CH₂C(O)O* + O* -> CHC(O)O* + OH* on Ru (10-11); harmonic transition-state theory on rev-vdW-DF2 (remark: this method missed its lab check on barriers); log10 k_fwd (s⁻¹ per site, unit coverages) at 200 °C -2.4; log10 k_fwd (s⁻¹ per site, unit coverages) at 300 °C 0.4; log10 k_fwd (s⁻¹ per site, unit coverages) at 400 °C 2.4; log10 of the reverse rate coefficient in s⁻¹ per surface site at 300 °C, for unit coverages of the reacting species 5.4
CO₂* → CO* + O* on Mo(110); harmonic transition-state theory on RPBE//rev-vdW-DF2; log10 of the forward rate constant in s⁻¹ at 200 °C 11.8; log10 of the forward rate constant in s⁻¹ at 300 °C 12.1; log10 of the forward rate constant in s⁻¹ at 400 °C 12.3; log10 of the reverse rate coefficient in s⁻¹ per surface site at 300 °C, for unit coverages of the reacting species -2.9; base-10 logarithm of the reactive sticking coefficient at 300 °C -0.1